{"compound": "H_i in amorphous InGaZnO4 generated with a cooling rate of 270 K/ps", "system": "charge -1, with H bonded to Zn at 1.62 Å, In at 1.77 Å, and 2.37 Å from the nearest O", "method": "r2SCAN", "remark": "a learned potential made the glass; this method's wavenumbers just missed their lab check", "highest harmonic wavenumber of H [cm-1]": 1984, "Bader charge of H [e]": -0.42}